cubic Cu (Fm$\bar{3}$m, no. 225), adsorbed atomic Cl on the (111) surface, unreconstructed, with the B step (close-packed, with a triangular microfacet), on the vicinal (332) surface with terraces 11.7 Å wide, one Cl per 7.6 Å of step, with Cl at the step, in an hcp hollow, bonded to 1 Cu of the step's edge and 2 Cu of the terrace
functional: PBEsol
remark: not checked against measurements; on a coarse k-mesh; may be a saddle
energy above its best site at the step: 0.20 eV

Ni (Fm-3m), adsorbed atomic O on the (111) surface, unreconstructed, with the A step (close-packed, with a square microfacet), on the vicinal (557) surface with terraces 12.0 Å wide, one O per 7.3 Å of step, with O at the step, in an fcc hollow, bonded to 1 Ni of the terrace and 2 Ni of the step's foot
functional: PBEsol
remark: not checked against measurements; on a coarse k-mesh; may be a saddle
energy above its best site at the step: 0.53 eV

hexagonal Ru (P6$_{3}$/mmc, no. 194), adsorbed atomic N on the (0001) surface, unreconstructed, with the A step (close-packed, with a square microfacet), on the vicinal (01-19) surface with terraces 10.5 Å wide on average, between A and B steps in turn, one N per 8.1 Å of step, with N at the step, in an fcc hollow, bonded to 2 Ru of the terrace and 1 Ru of the step's foot
functional: PBEsol
remark: not checked against measurements; on a coarse k-mesh; may be a saddle
energy above its best site at the step: 0.99 eV

cubic Rh (Fm$\bar{3}$m, no. 225), adsorbed atomic O on the (111) surface, unreconstructed, with the A step (close-packed, with a square microfacet), on the vicinal (557) surface with terraces 13.1 Å wide, one O per 8.0 Å of step, with O at the step, in an fcc hollow, bonded to 1 Rh of the terrace and 2 Rh of the step's foot
functional: PBEsol
remark: not checked against measurements; on a coarse k-mesh; may be a saddle
energy above its best site at the step: 0.58 eV

cubic Ag (Fm$\bar{3}$m, no. 225), adsorbed atomic S on the (111) surface, unreconstructed, with the A step (close-packed, with a square microfacet), on the vicinal (557) surface with terraces 14.1 Å wide, one S per 8.6 Å of step, with S at the step, in an fcc hollow, bonded to 1 Ag of the step's edge and 2 Ag of the terrace
functional: PBEsol
remark: not checked against measurements; on a coarse k-mesh; may be a saddle
energy above its best site at the step: 0.34 eV

cubic Mo (Im$\bar{3}$m, no. 229), adsorbed atomic C on the (110) surface, unreconstructed, with the step along [1-11], on the vicinal (5 4 -1) surface with terraces 11.5 Å wide, one C per 8.1 Å of step, with C at the step, bonded to 2 Mo of the step's edge and 1 Mo of the terrace
functional: PBEsol
remark: not checked against measurements; on a coarse k-mesh; may be a saddle
energy above its best site at the step: 0.41 eV